Calculated properties

Q: What does ωB97X-D3(BJ) give for gaseous HSCH2CH2SH (name: 1,2-ethanedithiol)?
A: The vibrational zero-point energy is 2.073 eV.

Task: estimate the ωB97X-D3(BJ) result for gaseous SiHClI2⁺ (doublet, rearranged, cation of: chlorodiiodosilane).
Answer: vibrational zero-point energy 0.341 eV, lowest harmonic wavenumber ν̃_min 107 cm⁻¹ and harmonic wavenumber of the highest-frequency mode 2358 cm⁻¹

Task: estimate the ωB97X-D3(BJ) result for gaseous OsOF3 (name: trifluorooxoosmium).
Answer: vibrational zero-point energy 0.269 eV, lowest harmonic wavenumber ν̃_min 93 cm⁻¹ and harmonic wavenumber of the highest-frequency mode 1132 cm⁻¹

Q: What does ωB97X-D3(BJ) give for gaseous GaF3(SMe2)⁺ (doublet, in loosely held pieces, cation of: (dimethyl sulfide)trifluorogallium)?
A: The vibrational zero-point energy is 2.243 eV.

Q: What does ωB97X-D3(BJ) give for gaseous AsEt⁺ (doublet, cation of: ethylarsenic)?
A: The vibrational zero-point energy is 1.720 eV, the lowest harmonic wavenumber ν̃_min is 159 cm⁻¹ and the harmonic wavenumber of the highest-frequency mode is 3174 cm⁻¹.

Q: What does ωB97X-D3(BJ) give for gaseous SnCl2(OMe2)⁺ (doublet, cation of: dichloro(dimethyl ether)tin)?
A: The vibrational zero-point energy is 2.309 eV.

Q: What does ωB97X-D3(BJ) give for gaseous In(CH2tBu)Cl2⁺ (doublet, cation of: dichloro(neopentyl)indium) (remark: the ion is at best metastable)?
A: The vibrational zero-point energy is 4.101 eV.

Q: What does ωB97X-D3(BJ) give for gaseous [(InI3)2]⁺ (doublet, rearranged, cation of: indium triiodide dimer)?
A: The vibrational zero-point energy is 0.129 eV, the lowest harmonic wavenumber ν̃_min is 25 cm⁻¹ and the harmonic wavenumber of the highest-frequency mode is 266 cm⁻¹.